amorphous In-Ga-Zn oxide (In:Ga:Zn = 4:1:1), In atom (bonded to 6 O; 2.66 Å from the defect) at interstitial H (charge -1; as a hydroxyl; nearest metals In at 2.6 Å, In at 2.7 Å, In at 2.7 Å, In at 3.0 Å and In at 3.1 Å); LAK on r2SCAN geometries (remark: such values missed their lab check, which had only other elements; a learned potential made the glass; it may ionize in a larger cell; metals trap two of the electrons, and in HSE06 such forms are almost never as stable as charge +1); quadrupole coupling C_Q of ¹¹⁵In: -134 MHz